DFT (r2SCAN) predicts that Cs5Ge3(110) [P1] has a γ_surf of 0.10 J m-2.
DFT (r2SCAN) gives (NH4)6Tl3Mg8RuF27(100) [P1] a γ_surf of 0.66 J m-2.